Computed values

With r2SCAN+rVV10, we obtain for MgGeP$_2$ (101) grown on AgAlSe$_2$ (101), fit 3 a smallest atom-to-atom distance between the two slabs of 2.30 angstrom.
Calculations on TaN (10$\bar{1}$0) [P$\bar{6}$2m] grown on ScAl$_3$N$_4$ (010) [wurtzite (11-20)] with r2SCAN+rVV10 yield a shortest nearest-neighbour distance across the interface of 1.91 angstrom and an interface dipole of 1.15 eV.